Calculated properties

Task: estimate the r²SCAN+rVV10 result for Mo(CO)6 adsorbed on a full inhibitor layer of hexafluoroacetylacetone (enol) (bound by Hhfac + OH* → C5HO2F6* + H2O; 2.7 per nm²), less one molecule per cell, on amorphous Al₂O₃ with 7.2 OH/nm² (in-plane cell area 1.11 nm²) (remark: one patch of a glass that a learned potential made; the slab has a lower form).
Answer: minimum interatomic distance between O of the adsorbed molecule and Al of the substrate surface 2.49 Å, z-position of the precursor Mo relative to the top heavy atom of the undisturbed layer -0.4 Å and Bader net charge of the adsorbate 0.01 e